DFT results

Task: estimate the optB88-vdW//rev-vdW-DF2 result for the reaction CCHCHCO* → CCCHCO* + H* on Mo(110) (remark: not checked against measurements).
Answer: ΔE_rxn (species adsorbed separately) 0.13 eV

Task: estimate the optB88-vdW//r²SCAN+rVV10 result for the reaction [S]* + HfCl4 → Cl* + [S]HfCl3* at a full inhibitor layer of benzenethiol (bound by PhSH → C6H5* + S* + ½ H2; 1.9 per nm²) on clean Ru(0001) surface (simulation cell cross-section 1.57 nm²) (remark: not checked against measurements).
Answer: final-state energy with products adsorbed, relative to reactants at infinite separation -0.42 eV

Q: What does rev-vdW-DF2 give for the reaction CH3* → CH2* + H* on Al-terminated θ-CuAl2(001) precovered with 8.2 CH3 per nm² (cell cross-section 1.46 nm^2) (remark: not checked against measurements; the surface itself rearranges; the layer rearranges into a higher form than its reference, and a lower one may exist)?
A: The ΔE_rxn (species adsorbed separately) is 0.17 eV.

Task: estimate the HSE06-D3(BJ)//r²SCAN+rVV10 with a ωB97M-V cluster correction result for the etch step (*O)3Si(CF3) + HF(g) + H2O(g) → (*O)2SiF(CF3) + *OH + H2O(g) (HF breaking the Si-O back bond, with H2O as the proton's relay) on hydroxylated α-cristobalite SiO2(101) (4.9 OH/nm², single silanols) (supercell cross-section 1.63 nm²) (remark: not checked against measurements; the product is barely a minimum).
Answer: E(adsorbed products) − E(separated reactants) 0.31 eV

Q: What does rev-vdW-DF2 give for the reaction Ti(CH3C(CH2)CH3)Br3* → TiBr3* + CH3C(CH2)CH3* on Al-terminated Al3Ti(110) (remark: this method puts whole depositions too far uphill; the program warned about an electronic state)?
A: The ΔE_rxn (species adsorbed separately) is 0.05 eV.

Q: What does rev-vdW-DF2 give for the H-transfer step from adsorbed C2H5 to the W(110) surface, C2H5* → C2H4* + H* (remark: not checked against measurements)?
A: The ΔE_rxn (species adsorbed separately) is -0.65 eV.

Task: estimate the rev-vdW-DF2 result for the elementary step CHCHCHCCO* + * → CHCHCH* + CCO* on Cu(111) (remark: not checked against measurements).
Answer: ΔE_rxn (species adsorbed separately) 0.24 eV

Q: What does r²SCAN+rVV10//rev-vdW-DF2 give for the reaction CH2CH(CH)O* + O* → CHCH(CH)O* + OH* on Ir(211) (remark: not checked against measurements)?
A: The ΔE_rxn (species adsorbed separately) is -0.15 eV.

Task: estimate the rev-vdW-DF2 result for the O-transfer step from adsorbed CHCO to the Co(0001) surface, CHCO* → CHC* + O* (remark: not checked against measurements).
Answer: ΔE_rxn (species adsorbed separately) -0.42 eV

Task: estimate the r²SCAN+rVV10//rev-vdW-DF2 result for the reaction Rh(C2H4)2(acac)* + O* → Rh(CH3C(O)CHC(CH2)O)(C2H4)2* + OH* on Rh(211) (acac: acetylacetonate) (remark: this method puts whole depositions too far uphill; the slab's lower magnetic state isn't used).
Answer: ΔE_rxn (species adsorbed separately) -1.66 eV

Q: What does r²SCAN+rVV10 give for the reaction BH2* + H* → BH* + H2(g) (elimination from an adsorbed fragment; the group's H leaves with the other site's H) at two neighbouring rebonded atoms at a step's foot (Si-BH2 and Si-H) on otherwise H-covered Si(001)-2×1 with rebonded SB steps (4.73 nm² cell) (remark: not checked against measurements; a state with two lone dangling bonds may have a lower, spin-polarized form; other bonds change too; the initial surface has a lower form; the path's product lies well above the lowest; the surface rearranged as it relaxed)?
A: The overall reaction energy, products separated is 1.55 eV.

Task: estimate the rev-vdW-DF2//r²SCAN+rVV10 result for the reaction O-H* + MoO2Cl2 → O-MoOCl2(OH)* on TiN(111), with a full layer of O in the places of the next N, and H on one O in three (0.93 nm² cell) (remark: not checked against measurements).
Answer: final-state energy with products adsorbed, relative to reactants at infinite separation -1.03 eV

Q: What does HSE06-D3(BJ)//r²SCAN+rVV10 give for the reaction N-H* + Hf(NMe2)4 → N-Hf(NMe2)3* + HNMe2 (Hf(NMe2)4 = tetrakis(dimethylamido)hafnium) at a full inhibitor layer of (dimethylamino)trimethylsilane (bound by SiMe3(NMe2) + H* → SiC3H9* + C2H7N; 2.0 per nm²), less one molecule per cell, on β-Si3N4(0001) with 6.0 OH and 6.0 NH per nm² (1.50 nm² cell) (remark: not checked against measurements; other bonds change too; the slab has a lower form)?
A: The overall reaction energy, separated reactants to separated products is -0.62 eV.

Task: estimate the r²SCAN+rVV10//rev-vdW-DF2 result for the conversion of adsorbed Ni(tmeda)Cl2 and adsorbed Al(CH3)3 to adsorbed Ni(tmeda)Cl and adsorbed Al(CH3)3Cl on the Al/Ni termination of NiAl(110) (tmeda: tetramethylethylenediamine) (remark: this method puts whole depositions too far uphill).
Answer: ΔE_rxn (species adsorbed separately) -0.30 eV